DFT results

formula, space group, functional, remark, result
triclinic Cs2PbC14Bi6, "P1, #1", r2SCAN+rVV10, with spin-orbit coupling, energy relative to the most stable decomposition products 74 meV atom⁻¹
hexagonal Tl2Se, "P63/mmc, #194", r2SCAN+rVV10, -, energy relative to the most stable decomposition products 17 meV atom⁻¹; D(EF) 0.04 per eV per atom
tetragonal SrAcMgAsO6, "P42/mmc, #131", r²SCAN, -, energy relative to the most stable decomposition products -3 meV atom⁻¹
monoclinic PbLu15Ti16O56, "Cm, #8", r²SCAN, -, energy relative to the most stable decomposition products 25 meV atom⁻¹